Calculated properties

Compound & Symmetry & Case & Functional & Calculated smallest direct gap [eV] & measured \\
\hline
Cs2PdI2Cl4 & I4/mmm & - & HSE06 hybrid DFT & 2.170 & - \\
BaHfWN4 & P21/m, monoclinic & (100) surface, slab thickness = 10.8 Å & DFT (PBEsol) & 1.325 & - \\
CsBrF6 (cesium hexafluorobromate) & R-3m, rhombohedral & - & HSE06 hybrid DFT & 5.162 & - \\
TlTaF6 & Fm-3m & (110) surface, 10.0 Å film & HSE06 hybrid DFT & 5.867 & - \\
LiCl (lithium chloride) & P42/mnm, tetragonal & (101) surface, slab thickness = 10.1 Å & SCAN+rVV10 & 6.358 & bulk LiCl (rock-salt, Fm-3m): band gap = 9.5 eV (approximate) \\
SrAs & Immm, orthorhombic & (100) surface, slab thickness = 13.7 Å & HISS & 1.060 & - \\
CdZnTe2 & Pmc21 & (110) surface, 3.8 Å film & HSE12 & 3.019 & - \\
BaZnO2 (barium zincate) & Pna21, orthorhombic & (010) surface, slab thickness = 11.0 Å & r2SCAN meta-GGA & 2.653 & - \\